Simulation summary

compound; space group; system; functional; remark; distance between Na and its nearest neighbor N in the +1 charge state [Å]; sodium displacement from the lattice site in the +1 charge state [Å]; distance between Na and its nearest neighbor N in the 0 charge state [Å]; sodium displacement from the lattice site in the 0 charge state [Å]
ScAl7N8; Cm; Na on Al's site, an ordered alloy, on the 2a site with 4 N neighbours at a mean 1.91 Å; HSE06; this charge state isn't settled; 2.24; 0.12; 2.17; 0.13